Computed values

CrSbS3 (P21/m) | r2SCAN+rVV10 | average electron effective mass 0.76 m_0
La3Sc2Ga4 (C2/m) | r2SCAN meta-GGA | number of electrons in occupied 5d states per La atom 2.1 | mean energy of the filled lanthanum 5d states measured from the Fermi level -1.45 eV | number of electrons in occupied 4f states per La atom 0.1 | mean energy of the filled lanthanum 4f states measured from the Fermi level -0.90 eV | number of electrons in occupied 3d states per Sc atom 1.7 | mean energy of the filled scandium 3d states measured from the Fermi level -1.05 eV
HfPt6Cu (P4/mmm) | r2SCAN meta-GGA | imaginary dielectric function ε2 (interband only) at 0.5 eV 45 | imaginary dielectric function ε2 (interband only) at 0.75 eV 45 | imaginary dielectric function ε2 (interband only) at 1 eV 41 | imaginary dielectric function ε2 (interband only) at 1.25 eV 31 | imaginary dielectric function ε2 (interband only) at 1.5 eV 25 | imaginary dielectric function ε2 (interband only) at 2 eV 27
Cs3Ca2NpSe6 (C2/m) | r2SCAN+rVV10 shifted to the HSE06 gap | static refractive index n(0) 2.32 | electronic dielectric constant 5.37 | real part of the complex refractive index at 589 nm 2.93 | birefringence Δn at long wavelengths 0.100 | birefringence value (Δn) at λ = 589 nm 0.806 | direct optical absorption onset E_onset at 1 μm⁻¹ 1.84 eV
Mn5Fe5Si6 (Amm2) | r2SCAN meta-GGA | logarithmic derivative of the magnetic moment with respect to volume 0.96 | hydrostatic bulk modulus 159 GPa
Na6TiCl8 (R-3m) | r2SCAN+U | hole effective mass mh* in the (001) plane 18 m_0 | effective hole mass along the crystallographic c axis 40 m_0
HfFe4Zn (F-43m) | r2SCAN meta-GGA | unscreened Drude plasma energy 3.68 eV | lowest bulk plasmon energy 16.18 eV | plasmonic quality factor −ε1/ε2 at 633 nm 0.06 | solar-weighted absorptance of an optically thick sample 38 % | visible transmittance T_vis at a film thickness of 10 nm 22 % | average interband dielectric loss factor ε″ over the 800–2500 nm band 58
Y6CoGa2 (P-62m) | r2SCAN meta-GGA | resistivity × MFP, worst axis 57.7 ×10⁻¹⁶ Ω m² | degree of spin polarization of the current 7 %
BaCo2Ga5 (Immm) | r2SCAN meta-GGA (remark: metallic, and in good metals electrons carry most of the heat) | bulk modulus divided by modulus of rigidity 1.42 | longitudinal wave velocity 4.15 km s⁻¹ | shear sound velocity 2.50 km s⁻¹ | average sound velocity 2.76 km s⁻¹ | TD 310 K | minimum lattice thermal conductivity 0.72 W/m·K
Ti2IrGa (F-43m) | r2SCAN meta-GGA | V/N 15.0 Å^3/atom
K2UO4 (I4/mmm) | r2SCAN meta-GGA | mean K Bader volume 20.3 Å3 | mean U Bader volume 14.1 Å3 | mean O Bader volume 17.0 Å3
C14H14OSe (P-1) | r2SCAN+rVV10 shifted to the HSE06 gap | static refractive index n(0) 1.82 | electronic dielectric constant 3.32 | real part of the complex refractive index at 589 nm 1.88 | birefringence Δn at long wavelengths 0.231 | birefringence value (Δn) at λ = 589 nm 0.261 | Vd 21